First-principles data

crystal, space group, case, theory, result
orthorhombic NaGaSe2, "Ibam, no. 72", -, rev-vdW-DF2, electron effective mass 0.33 electron masses
rhombohedral PbHfS3, "R3m, no. 160", -, RPA@r2SCAN, energy relative to the Pm-3m structure -98.90 meV/atom
Mg2Sc2O5, P63/mmc, -, MN15-L, electron effective mass 0.78 electron masses
triclinic C52H32N6, "P-1, no. 2", -, HSE06+D3, longest distance from C to its first shell of neighbours 1.478 Å
triclinic Sc2Si4O11, "P-1, no. 2", P = 3 GPa, PET-MAD-S 1.6+D3(BJ) (machine-learned potential), volume 13.6 Å³ per atom
orthorhombic ZrNAt, "Pmmn, no. 59", -, GGA-PBEsol, calculated smallest direct gap 0.675 eV
orthorhombic AlGa2N3, "Cmc21, no. 36", uniaxial strain ε = -1.5% along [001], PET-OMAD-S (machine-learned potential), volume 11.0 Å³ per atom
Y2AsSb, P63/mmc, -, GGA-PBEsol, volume 26.5 Å³ per atom
orthorhombic CsAg3F6, "Cmmm, no. 65", -, DFT-LDA, density of states within about 0.2 eV of the Fermi level 0.394 states/eV per atom
rhombohedral Pb2Sn2CdS5, "R3m, no. 160", -, MACE-MPA-0 (machine-learned potential), formation energy -0.47 eV per atom
triclinic WSBr4 (tungsten thiotetrabromide), "P-1, no. 2", -, HSE06+D3(BJ), calculated smallest direct gap 2.252 eV; median energy of the optical transitions 5.184 eV
trigonal W2V2STe7, "P3m1, no. 156", "+2% biaxial strain in (0001), no Poisson relaxation", HSE06 hybrid DFT, calculated band gap 0.00 eV
cubic MgTe (magnesium telluride), "F-43m, no. 216", P = 3 GPa, GLLB-SC, hole mass (harmonic mean over directions) 0.487 m_e
trigonal Sn2TeSe6, "P-31m, no. 162", keeping the Sn2TeS6 lattice, rev-vdW-DF2, bulk modulus 57 GPa
cubic ErAuCu4, "F-43m, no. 216", -, GGA-PBEsol, formation energy -0.32 eV per atom
zinc-blende magnesium selenide, -, under biaxial strain of -3% in the (001) plane, HSE06+BSE, median energy of the optical transitions 5.383 eV